First-principles data

methylated a-SiO2 (SiOCH model) with 2.8 Si-CH3 and 1.4 OH per nm², reaction Ru(dmbd)(CO)3 → Ru(dmbd)(CO)2* + CO (Ru(dmbd)(CO)3 = tricarbonyl(2,3-dimethylbutadiene)ruthenium) at a full inhibitor layer of (dimethylamino)trimethylsilane (bound by SiMe3(NMe2) + H* → SiC3H9* + C2H7N; 0.7 per nm²), 1.45 nm² surface unit cell, gas-phase pressure of 10 Pa
functional: transition-state theory on HSE06-D3(BJ)//r2SCAN+rVV10
remark: not checked against measurements; a product has no bond to the surface, and might desorb; from a constrained structure, not a true saddle; one patch of a glass that a learned potential made; the slab may have a lower form; with estimated vibrations
lg(r_net / s⁻¹) per site, competing pathways excluded, T = 150 °C: -17.5
lg(r_net / s⁻¹) per site, competing pathways excluded, T = 250 °C: -14.5
lg(r_net / s⁻¹) per site, competing pathways excluded, T = 350 °C: -12.4

substitutional F on the O site in amorphous Ga-Zn-O (Ga:Zn = 1:5), oxygen position formerly bound to gallium (1.87 Å) and zinc (2.02, 2.03, 2.12 Å), electron chemical potential at the CBM, atomic references ½F2 and ½O2
functional: HSE06 (relaxed in HSE06)
remark: a learned potential made the glass; not checked against measurements; one site in one model; the ion has left its site, so it's more like an interstitial near a neutral vacancy
formation energy of the defect in the -1 charge state: 0.30 eV

amorphous Ta2O5 with 4.7 OH/nm², reaction Ru(chd)(CO)3 → Ru(chd)(CO)2* + CO (Ru(chd)(CO)3 = tricarbonyl(1,3-cyclohexadiene)ruthenium), 1.27 nm² surface unit cell, gas-phase pressure of 10 Pa
functional: transition-state theory on optB88-vdW//r2SCAN+rVV10
remark: r2SCAN+rVV10 missed its lab check on sticking probabilities; a lower path may exist; one patch of a glass that a learned potential made; the slab has a lower form
Arrhenius activation energy for reaction from the adsorbed state (250 °C): 1.53 eV
common logarithm of the forward reaction rate coefficient (per second, from the adsorbed state) at 250 °C: -1.7
log10 kr (reverse reaction, kr in s⁻¹) at 250 °C: 10.4
base-10 logarithm of the reactive sticking coefficient, 250 °C: -9.0

(1 0 1)-oriented pentamolybdenum trisilicide surface in I4/mcm, tetragonal, outer planes as cut: Si/Mo/MoSi/Mo at depths of 0.0/0.3/0.4/0.5 Å, axes: 9.7 × 9.7 × 4.9 Å
functional: optB88-vdW//rev-vdW-DF2
remark: not checked against measurements
surface energy γ (at mid-range chemical potentials): 2.4 J m-2

thermal ALD cycle Co(CO)3(NO) → purge → SiHCl3 → purge → H2 → purge for CoSi on the Co/Si-terminated (100) surface of CoSi, doses: 10 Pa for 2 s then 100 Pa for 10 s then 100 Pa for 10 s, with 5 s purges
functional: a mean-field microkinetic model on rev-vdW-DF2 (worse than guessing on published processes)
remark: this model missed its lab check; growth from the precursor alone may be false; the model has no sink for the precursor's carbon, so any that stays limits growth; saturation is unsure, as dense layers rebuild the surface; no growth of CoSi, with solid Si3N4 favoured; that may be false, as this functional puts deposition too far uphill; not yet steady
net areal density of Co atoms added per cycle at 100 °C: 0.00 atoms/nm²
net areal density of Si atoms added per cycle at 100 °C: 0.021 atoms/nm²

an intermediate of the gas-phase ligand exchange NbF5 + BH3 → NbHF4 + BH2F, singlet, with both the old and the new bonds
functional: PBE0-D3(BJ)//ωB97X-D3(BJ)
remark: not checked against measurements
298 K enthalpy referenced to the isolated reactants: -61.7 kJ/mol

the reactant complex of the gas-phase ligand exchange IrF6 + Al(C2H5)3 → Ir(C2H5)F5 + Al(C2H5)2F, quartet
functional: ωB97X-D3(BJ)
aluminum–fluorine distance for the bond that the reaction forms: 1.89 angstrom
Mayer bond order of the new Al–F bond made by the reaction: 0.51

4H-silicon carbide, interstitial Si (Si_{i}), spin magnetic moments of 0 and 1 μB in charge states +4 and +3, respectively, metastable in charge state +3
functional: DD-r2SCAN
remark: one charge is never the lowest (negative U); an unsure charge correction; such values missed their lab check
Eem^vert (e⁻ capture, initial q = +4): 1.28 eV
vertical optical ionization energy, electron to the conduction band, initial charge state +3: 1.98 eV
vertical emission energy for recombination of a valence band hole with the defect in charge state +3: 1.53 eV
vertical photoionisation energy for hole release from charge state +4: 2.22 eV